Calculated properties

Task: estimate the PBEsol, with HSE06's band energies result for BiScO₃ (bismuth scandate) in No. 161.
Answer: weighted electron mobility, the mobility times the density-of-states mass to the power 3/2 59 cm²/(V s) and electron mobility along c 28 cm²/(V s)

Task: estimate the OFR2 result for NbNi5Cu2 in I4/mmm.
Answer: net moment 0.00 μB per atom

Q: What does HSE06 hybrid DFT give for GaVO₄ (gallium vanadate) in No. 63?
A: The calculated least direct gap is 4.84 eV and the calculated band gap with spin-orbit coupling is 4.76 eV.

Task: estimate the HSE06 hybrid DFT result for K₃Mn₂F₇ in No. 139.
Answer: calculated least direct gap 4.98 eV, density 3.13 g/cm³ and energy above competing phases -1 meV/atom

Task: estimate the r²SCANh result for Sr₂Zn₃(PO₄)₂(TeO₃)₂ in No. 14.
Answer: electronic permittivity 3.20, lowest optical vibration at Γ -66 cm⁻¹ and highest vibration at Γ, with the longitudinal shift 1146 cm⁻¹

Task: estimate the r²SCAN+rVV10 result for YNi2Si2 in I4/mmm.
Answer: energy of formation -0.89 eV per atom

Q: What does Boltzmann equation in r²SCAN+U give for PrMn2O5 in Pbam?
A: The share of the lattice thermal conductivity that is tunnelling between modes at 300 K by the Boltzmann equation in r2SCAN+U is 2.00 % and the mean width of the phonons, as a share of their frequency, in r2SCAN+U at 300 K is 0.9 %.

Q: What does r²SCAN+rVV10 give for layered lithium cobalt oxide?
A: The net moment is 0.00 μB per atom.

Task: estimate the r²SCAN+rVV10 result for tetradymite Bi₂Te₂S.
Answer: net moment 0.00 μB per atom

Task: estimate the HSE06 hybrid DFT result for BiMn2O6 in P-31m.
Answer: calculated band gap 0.00 eV

Task: estimate the r²SCAN+rVV10 result for NaSb3O4Br2 in Amm2.
Answer: lattice thermal conductivity in its best direction at 300 K by the Boltzmann equation in r2SCAN 3.59 W/(m K)

Task: estimate the r2SCAN meta-GGA result for Ca₃Rh₂Bi₃ in No. 63.
Answer: calculated band gap 0.00 eV